Calculated properties

* InAs (indium arsenide), Fe<sub>i</sub>: r²SCAN+rVV10, against HSE06's band edges energy separation between the deepest defect level and the nearest band edge 0.02 eV
* CaC2-type BaO<sub>2</sub>, H<sub>i</sub>: r²SCAN, against HSE06's band edges energy separation between the deepest defect level and the nearest band edge 1.39 eV, defect acceptor level above the valence band edge 1.39 eV, ΔE<sub>form</sub>(H_i, q = +1, E<sub>F</sub> = E<sub>VBM</sub>) for a H<sub>2</sub> gas reservoir -0.22 eV
* La3Al5O12 in Ia-3d, interstitial Be: r²SCAN, against HSE06's band edges energy separation between the deepest defect level and the nearest band edge 0.99 eV
* monoclinic Ga<sub>2</sub>O<sub>3</sub>, Zn<sub>Ga</sub>: r²SCAN, against HSE06's band edges energy separation between the deepest defect level and the nearest band edge 1.47 eV, defect acceptor level above the valence band edge 1.47 eV, classical capture barrier 0.62 eV, photon energy at the acceptor emission maximum 1.63 eV
* CsScS<sub>2</sub> (cesium scandium sulfide) in R-3m, no. 166, P<sub>S</sub>: r²SCAN+rVV10, against HSE06's band edges energy separation between the deepest defect level and the nearest band edge 1.07 eV, donor ionization energy 1.51 eV, depth of the impurity acceptor level above the top of the valence band 1.07 eV
* Bi<sub>3</sub>O<sub>2</sub>S<sub>3</sub> in I4/mmm, no. 139, C<sub>i</sub>: r²SCAN+rVV10, against HSE06's band edges energy separation between the deepest defect level and the nearest band edge 0.40 eV
* GeS2 in I-42d, interstitial Zn: r²SCAN, against HSE06's band edges energy separation between the deepest defect level and the nearest band edge 1.63 eV
* MgIn2N2 in R-3m, interstitial Fe: r²SCAN, against HSE06's band edges energy separation between the deepest defect level and the nearest band edge 0.21 eV